With r²SCAN+rVV10, we obtain for the reaction Ta-O + HCl → Ta-Cl + H-O of one molecule with one Ta-O bond in amorphous Ta2O5 (at one 1.89 Å bond picked for a low transition state, with the attacked Ta bonded to 5 O, and the leaving O to 2 Ta at an angle of 160° to the bond) (remark: barely checked against measurements; a learned potential made the glass; probably about 0.2 eV too low, to judge by coupled cluster on molecules; the search is unsure in glasses with a metal; the attacked bond doesn't fully break; a higher saddle may lie on the way) a saddle-point energy (isolated molecule + pristine glass taken as zero) of 0.29 eV and a reaction barrier measured from the molecule's most stable state beside the bond of 0.24 eV.

Calculations on the reaction Si-O + NH3 → Si-NH2 + H-O of one molecule with one Si-O bond in amorphous Hf2Si2O5N2 (at one 1.59 Å bond picked as typical, with the attacked Si bonded to 4 O, and the leaving O to 1 Si and 1 Hf at an angle of 129° to the bond) with rev-vdW-DF2 on r²SCAN+rVV10 geometries (remark: barely checked against measurements; a learned potential made the glass; probably about 0.2 eV too low, to judge by coupled cluster on molecules; the search is unsure in glasses with a metal; the highest of 2 saddles; a higher saddle may lie on the way) yield a saddle-point energy (isolated molecule + pristine glass taken as zero) of 3.03 eV.

Calculations on the reaction S-S + HBr → S-Br + H-S of one molecule with one S-S bond in amorphous GeS2 (at one 2.06 Å bond picked as typical, with the attacked S bonded to 1 S and 1 Ge, and the leaving S to 1 S and 1 Ge at an angle of 102° to the bond) with PBE0-D3(BJ) on r²SCAN+rVV10 geometries (remark: barely checked against measurements; a learned potential made the glass; probably about 0.2 eV too low, to judge by coupled cluster on molecules; the highest of 2 saddles; a higher saddle may lie on the way) yield a saddle-point energy (isolated molecule + pristine glass taken as zero) of 1.21 eV and a reaction barrier measured from the molecule's most stable state beside the bond of 1.74 eV.

Calculations on the reaction Si-N + H2 → Si-H + H-N of one molecule with one Si-N bond in amorphous Si4O5N2 (at one 1.73 Å bond picked as typical, with the attacked Si bonded to 2 O and 2 N, and the leaving N to 3 Si at angles of 131° and 131° to the bond) with rev-vdW-DF2 on r²SCAN+rVV10 geometries (remark: barely checked against measurements; a learned potential made the glass; probably about 0.2 eV too low, to judge by coupled cluster on molecules; the attacked bond doesn't fully break; a higher saddle may lie on the way) yield a saddle-point energy (isolated molecule + pristine glass taken as zero) of 2.61 eV and a reaction barrier measured from the molecule's most stable state beside the bond of 2.71 eV.

With PBE0-D3(BJ) on r²SCAN+rVV10 geometries, we obtain for the reaction Mg-O + NH3 → Mg-NH2 + H-O of one molecule with one Mg-O bond in non-crystalline CaMgSi2O6 (one representative 1.96 Å Mg–O bond, attacked Mg bonded to 4 O, leaving O bonded to 1 Si, 1 Mg and 1 Ca at 104° and 127° to the bond) (remark: barely checked against measurements; a learned potential made the glass; other bonds change too; probably about 0.2 eV too low, to judge by coupled cluster on molecules; the search is unsure in glasses with a metal; the attacked bond doesn't fully break) a saddle-point energy (isolated molecule + pristine glass taken as zero) of 1.73 eV.

With r²SCAN on r²SCAN+rVV10 geometries, we obtain for the reaction P=O + HCl → P(Cl)-OH of one molecule with one P=O bond in phosphosilicate glass with one P to eight Si (modelled as Si32P4O74) (at one 1.45 Å bond picked as typical, with the attacked P bonded to O at 1.45, O at 1.57, O at 1.58 and O at 1.58 Å, and the double bond's O to 1 P) (remark: barely checked against measurements; the glass is a bond-switching model; probably about 0.2 eV too low, to judge by coupled cluster on molecules) a saddle-point energy (isolated molecule + pristine glass taken as zero) of 1.73 eV and a reaction barrier measured from the molecule's most stable state beside the bond of 1.65 eV.

Calculations on the reaction Nb-O + NH3 → Nb-NH2 + H-O of one molecule with one Nb-O bond in non-crystalline Nb2O5 (for one 1.84 Å Nb–O bond chosen for its low-energy transition state, attacked Nb coordinated by 5 O, leaving O by 2 Nb, Nb–O–Nb angle 132°) with rev-vdW-DF2 on r²SCAN+rVV10 geometries (remark: barely checked against measurements; a learned potential made the glass; other bonds change too; probably about 0.2 eV too low, to judge by coupled cluster on molecules; the search is unsure in glasses with a metal) yield a saddle-point energy (isolated molecule + pristine glass taken as zero) of -0.08 eV and a reaction barrier measured from the molecule's most stable state beside the bond of 1.20 eV.

With r²SCAN+rVV10, we obtain for the reaction Al-O + H2 → Al-H + H-O of one molecule with one Al-O bond in non-crystalline LaAlO3 (averaged over 3 representative bonds) (remark: barely checked against measurements; a learned potential made the glass; probably about 0.2 eV too low, to judge by coupled cluster on molecules; the search is unsure in glasses with a metal; many such bonds gave no path; at some sites the attacked bond doesn't fully break) a saddle-point energy (isolated molecule + pristine glass taken as zero) of 2.26 eV.

With PBE0-D3(BJ) on r²SCAN+rVV10 geometries, we obtain for the reaction Ta-N + HBr → Ta-Br + H-N of one molecule with one Ta-N bond in non-crystalline Ta3N5 (one representative scissile bond (2.12 Å), attacked Ta centre bound to 6 N, leaving-group N bound to 4 Ta at 88°, 99° and 171° to the scissile bond) (remark: barely checked against measurements; a learned potential made the glass; other bonds change too; probably about 0.2 eV too low, to judge by coupled cluster on molecules; the search is unsure in glasses with a metal; leaves out any barrier to the bond's final parting) a saddle-point energy (isolated molecule + pristine glass taken as zero) of 3.48 eV and a reaction barrier measured from the molecule's most stable state beside the bond of 0.29 eV.

With rev-vdW-DF2 on r²SCAN+rVV10 geometries, we obtain for the reaction Zn-O + NH3 → Zn-NH2 + H-O of one molecule with one Zn-O bond in non-crystalline InGaZnO4 (at one 1.97 Å bond picked for a low transition state, with the attacked Zn bonded to 5 O, and the leaving O to 2 Zn, 1 Ga and 1 In at angles of 91°, 104° and 148° to the bond) (remark: barely checked against measurements; a learned potential made the glass; other bonds change too; probably about 0.2 eV too low, to judge by coupled cluster on molecules; the search is unsure in glasses with a metal; the attacked bond doesn't fully break; includes a lasting rearrangement of the glass; a higher saddle may lie on the way) a saddle-point energy (isolated molecule + pristine glass taken as zero) of 0.23 eV.

Calculations on the reaction Al-O + HBr → Al-Br + H-O of one molecule with one Al-O bond in amorphous Al2SiO5 (at one 2.09 Å bond picked for a low transition state, with the attacked Al bonded to 5 O, and the leaving O to 1 Si and 2 Al at angles of 92° and 132° to the bond) with rev-vdW-DF2 on r²SCAN+rVV10 geometries (remark: barely checked against measurements; a learned potential made the glass; probably about 0.2 eV too low, to judge by coupled cluster on molecules; the search is unsure in glasses with a metal) yield a saddle-point energy (isolated molecule + pristine glass taken as zero) of 0.23 eV and a reaction barrier measured from the molecule's most stable state beside the bond of 0.77 eV.

With r²SCAN+rVV10, we obtain for the reaction In-O + H2 → In-H + H-O of one molecule with one In-O bond in non-crystalline In2O3 (one representative scissile bond (2.11 Å), attacked In centre bound to 5 O, leaving-group O bound to 4 In at 99°, 117° and 126° to the scissile bond) (remark: barely checked against measurements; a learned potential made the glass; other bonds change too; probably about 0.2 eV too low, to judge by coupled cluster on molecules; the search is unsure in glasses with a metal; reducing the cations instead may be far more favourable) a saddle-point energy (isolated molecule + pristine glass taken as zero) of 1.72 eV and a reaction barrier measured from the molecule's most stable state beside the bond of 0.36 eV.

With r²SCAN+rVV10, we obtain for the reaction Si-C + CH3OH → Si-OCH3 + H-C of one molecule with one Si-C bond in H-containing amorphous SiBCN (8 at.% H, simulated as Si28B24N54C8H10) (one bond chosen as representative, 1.9 Å long, coordination 2 N + 2 C at the attacked Si and 2 B + 2 Si at the leaving C, angles to the bond at that C 95°, 115°, 130°) (remark: barely checked against measurements; the glass is a bond-switching model; other bonds change too; this glass's gap and easiest reactions may be those of defects; probably about 0.2 eV too low, to judge by coupled cluster on molecules; the attacked bond doesn't fully break) a saddle-point energy (isolated molecule + pristine glass taken as zero) of 3.22 eV.

With r²SCAN+rVV10, we obtain for the reaction As-Se + HCl → As-Cl + H-Se of one molecule with one As-Se bond in non-crystalline As2Se3 (averaged over 3 representative bonds) (remark: barely checked against measurements; a learned potential made the glass; probably about 0.2 eV too low, to judge by coupled cluster on molecules; many such bonds gave no path; at some sites it includes a lasting rearrangement of the glass; at some sites a higher saddle may lie on the way) a saddle-point energy (isolated molecule + pristine glass taken as zero) of 1.01 eV.

Calculations on the etch step (*Si)2(*SiH)Si(NH2) + HCl(g) → (*Si)2SiCl(NH2) + *SiH2 (HCl breaking the Si-Si dimer bond) on (2×1)-reconstructed Si(100) surface with each dimer atom capped by a single H (supercell cross-section 1.18 nm²) with rev-vdW-DF2//r²SCAN+rVV10 (remark: r2SCAN+rVV10 missed its lab check on barriers; a higher saddle may lie on the way) yield an E(TS) − E(separated reactants) of 0.66 eV and a backward barrier of 1.61 eV.

Calculations on the reaction Ti-O + CH3OH → Ti-OCH3 + H-O of one molecule with one Ti-O bond in non-crystalline TiO2 (scission of a representative 1.96 Å bond, with 6 O around the attacked titanium and 3 Ti around the leaving oxygen, whose other bonds lie 99° and 102° from it) with r²SCAN on r²SCAN+rVV10 geometries (remark: barely checked against measurements; a learned potential made the glass; other bonds change too; probably about 0.2 eV too low, to judge by coupled cluster on molecules; the search is unsure in glasses with a metal; the attacked bond doesn't fully break) yield a saddle-point energy (isolated molecule + pristine glass taken as zero) of 4.30 eV.